post-perovskite calcium iridate, (110)-oriented surface, 9.0 Å thick film by r²SCAN (remark: doubtful) -> largest atomic spin magnetic moment 0.504 μB
tetragonal barium uranium copper oxide (Ba₂UCuO₆) (I4/m), (100)-oriented surface, 11.4 Å thick film by r²SCAN -> largest atomic spin magnetic moment 0.642 μB
NdO2 (C2/m) by GGA-PBEsol -> largest atomic spin magnetic moment 2.872 μB
K2LiCrF6 (Fm-3m) by r²SCAN -> largest atomic spin magnetic moment 2.836 μB
V2Ti2O7 (P-1), (010) surface, 15.0 Å film by GGA-PBEsol -> largest atomic spin magnetic moment 1.535 μB
beta-Mn₃Al₉Si by r²SCAN (remark: doubtful: the moment doesn't fit the electron count, so bands are partly filled on this k-mesh) -> largest atomic spin magnetic moment 1.975 μB
NaNpCO5 (Pmn21) by BEEF-vdW -> largest atomic spin magnetic moment 2.131 μB
monoclinic copper nickel oxide (CuNiO₂) (C2/m), (100)-oriented surface, 9.7 Å thick film by HSE (remark: doubtful) -> largest atomic spin magnetic moment 1.659 μB
BeY3CrS7 (P63) by TASK (remark: not the ground state) -> largest atomic spin magnetic moment 3.267 μB
orthorhombic vanadium niobium oxide (VNbO₄) (Pmma) by r²SCAN -> largest atomic spin magnetic moment 1.398 μB
tetragonal intermetallic Fe₄Pt₅Ni (P4/mmm) by HISS (remark: doubtful: the cells may be in different spin or electronic states, so their differences needn't come from the stated change) -> largest atomic spin magnetic moment 3.437 μB
MnTe2 (Cmcm) by HISS -> largest atomic spin magnetic moment 4.219 μB [experiment: MnTe2 (cubic, Pa-3): ordered moment = 5 μB (for Mn, 4.2 K)]